First-principles data

CuGaF6 (copper gallium fluoride) (#148); r2SCAN+U (remark: without scattering by spins); κph,a (300 K, r2SCAN+U BTE) 12.07 W/(m·K); r2SCAN+U phonon thermal conductivity in the b direction at 300 K from the Boltzmann transport equation 12.07 W/(m·K); r²SCAN+U Boltzmann transport lattice thermal conductivity κ_lat along [001] at 300 K 17.74 W/(m·K); r2SCAN+U Boltzmann-transport lattice thermal conductivity κl along the highest-κ direction at 300 K 17.74 W/(m·K); average lattice thermal conductivity of the isotopically pure crystal at 300 K (BTE, r2SCAN+U) 14.01 W/(m·K)